Relaxed structures from a DFT study of C on O's site next to Mg on Ga's site in Ga2O3 (C2/m); on the O site with 3 Ga at a mean 1.91 Å and the Ga site with 6 O at a mean 2.00 Å

They can include metastable forms, forms that only their symmetry keeps from distorting, and reference structures, such as a clean host or a free molecule. Many lattices were held, and may come from another functional. Learned potentials proposed many of the starting structures, and made any amorphous part.

A supercell with the defect (1 C, 67 Ga, 1 Mg and 101 O atoms, charge +2, net moment 1 μB), relaxed in HSE06:
170
Lattice="-3.3507 -4.5598 -11.2842 -1.3888 -12.1593 5.641 -10.8679 6.0797 -5.6454" pbc="T T T"
Ga -13.543 -1.497 -15.255
Ga -13.523 1.522 -15.257
O -13.062 -4.549 -13.465
O -13.064 -1.514 -13.493
O -13.06 1.519 -13.491
Ga -10.205 -3.03 -12.936
Ga -10.161 0.016 -12.931
O -9.193 -4.553 -12.701
O -9.199 -1.526 -12.611
Ga -13.427 -6.077 -12.317
Ga -13.434 -3.022 -12.328
Ga -13.38 -0.005 -12.332
O -11.542 -6.103 -11.659
O -5.367 -4.554 -11.571
O -11.541 -3.016 -11.644
O -11.505 -0.007 -11.635
O -7.403 -6.104 -11.06
O -7.421 -3.088 -10.956
O -13.594 -7.61 -10.918
O -13.609 -4.557 -10.923
O -13.584 -1.519 -10.923
Ga -5.521 -2.926 -10.408
Ga -5.541 -6.191 -10.344
Ga -11.667 -10.617 -10.222
Ga -11.666 -7.583 -10.227
Ga -11.762 -4.559 -10.248
Ga -11.707 -1.518 -10.234
Ga -11.659 1.511 -10.244
O -9.872 -4.572 -10.064
O -3.701 -6.054 -9.86
O -9.763 1.486 -9.872
O -9.706 -7.531 -9.839
Ga -8.741 -5.999 -9.768
Ga -8.873 -3.079 -9.827
O -9.768 -1.531 -9.83
Ga -8.744 -9.101 -9.591
Ga -8.748 -0.014 -9.591
O -12.012 -12.133 -9.061
O -12.005 -9.098 -9.085
O -5.946 -7.602 -9.095
O -12.065 -6.069 -9.091
O -12.035 -3.037 -9.078
O -5.934 -1.562 -9.117
O -12.026 -0.008 -9.076
O -12.001 3.03 -9.092
O -6.246 -4.805 -8.798
C -7.587 -4.917 -8.528
O -8.109 -3.676 -8.136
O -8.329 -12.16 -7.865
O -8.26 -9.165 -7.852
O -8.312 -0.001 -7.8
Ga -5.463 -10.637 -7.309
Ga -11.537 -9.093 -7.312
Ga -5.468 -7.609 -7.309
Ga -11.588 -6.093 -7.327
Ga -11.562 -3.054 -7.321
Ga -5.467 -1.533 -7.343
Ga -11.551 -0.017 -7.314
Ga -11.535 3.019 -7.328
O -10.576 -7.564 -7.066
O -10.515 -4.578 -7.102
Ga -5.368 -4.58 -7.08
O -10.51 -1.553 -7.054
O -4.453 -12.149 -7.034
O -10.571 -10.626 -7
O -4.468 -9.119 -7.037
O -4.427 -6.106 -7.013
O -4.447 -3.039 -7.041
O -10.558 1.498 -7.004
O -10.586 4.554 -6.985
Ga -8.679 -13.66 -6.745
Ga -8.656 -10.634 -6.705
Ga -2.501 -3.038 -6.694
Ga -8.657 1.583 -6.671
Mg -8.706 -7.743 -6.525
Ga -8.718 -1.318 -6.476
Ga -8.774 -4.5 -6.383
O -6.776 -13.665 -6.065
O -6.83 -1.573 -6.053
O -6.772 -10.659 -5.99
O -12.882 -9.122 -6.01
O -6.759 -7.536 -5.987
O -12.9 -6.066 -6.012
O -6.783 1.522 -5.98
O -6.813 -4.531 -5.933
O -8.83 -12.202 -5.276
O -8.846 -6.036 -5.287
O -2.694 -4.556 -5.29
O -8.876 -2.958 -5.294
O -2.68 -1.519 -5.299
O -8.845 3.071 -5.257
O -8.816 -9.228 -5.201
O -8.84 0.071 -5.193
Ga -6.96 -12.132 -4.594
Ga -6.954 -9.128 -4.572
Ga -13.048 -7.608 -4.606
Ga -6.926 -6.101 -4.562
Ga -6.942 3.08 -4.574
Ga -6.896 -3.02 -4.543
Ga -6.917 0.062 -4.541
O -5.056 -12.183 -4.272
O -5.051 -9.119 -4.269
O -11.133 -7.616 -4.278
O -5.021 -6.058 -4.272
O -11.135 -4.555 -4.325
O -5.001 -3.039 -4.292
O -11.155 -1.489 -4.306
O -5.022 0.01 -4.285
O -11.188 1.551 -4.266
O -5.091 -15.221 -4.221
Ga -4.057 -13.692 -3.978
Ga -4.084 -10.651 -3.979
Ga -10.169 -9.151 -3.955
Ga -4.06 -7.6 -3.985
Ga -10.188 -6.086 -3.956
Ga -4.006 -4.56 -3.974
Ga -4.02 -1.508 -4.021
Ga -10.23 -3.014 -3.941
Ga -10.223 0.042 -3.922
O -7.275 -1.497 -3.451
O -7.282 -10.657 -3.406
O -7.309 -7.596 -3.422
O -7.304 -4.542 -3.428
O -7.286 1.56 -3.42
O -3.538 -1.52 -2.261
O -3.585 -13.687 -2.213
O -3.609 -10.651 -2.212
O -9.716 -9.095 -2.183
O -3.597 -7.605 -2.215
O -9.728 -6.061 -2.191
O -3.567 -4.57 -2.21
O -9.731 -3.032 -2.201
O -3.565 1.519 -2.226
Ga -6.831 -4.559 -1.652
Ga -6.847 -1.514 -1.66
Ga -6.825 -10.651 -1.638
Ga -6.833 -7.603 -1.649
O -5.86 -12.191 -1.373
O -5.85 -9.125 -1.361
O -5.842 -6.079 -1.392
O -11.979 -4.556 -1.354
O -5.844 -3.029 -1.389
Ga -3.935 -12.167 -1.059
Ga -3.933 -9.124 -1.065
Ga -3.934 -6.091 -1.054
Ga -3.926 -3.055 -1.104
Ga -3.923 -0.016 -1.127
Ga -10.056 -7.575 -1.027
Ga -10.057 -4.546 -1.022
O -2.019 -9.13 -0.388
O -2.024 -6.102 -0.379
O -8.161 -4.536 -0.351
O -2.016 -3.069 -0.395
O -8.171 -7.584 -0.348
O -4.09 -7.607 0.35
O -4.09 -4.564 0.342
O -4.09 -10.642 0.351
O -10.23 -6.067 0.377
Ga -2.203 -10.653 1.025
Ga -2.21 -7.601 1.022
Ga -2.228 -4.588 1.043
O -6.421 -9.102 1.385
O -6.408 -6.046 1.354
Ga -5.426 -10.619 1.64
Ga -5.435 -7.571 1.643
O -2.511 -12.165 2.209
O -2.512 -9.128 2.172
O -2.54 -6.099 2.194
Ga -2.065 -9.11 3.938
Ga -2.074 -12.164 3.987
